First-principles data

Task: estimate the DFT (r2SCAN) result for Mg-site Sr in ordered Mg0.125Zn0.875Se in F-43m (chemically ordered alloy).
Answer: Bader charge of the Sr atom (defect charge 0) 1.48 e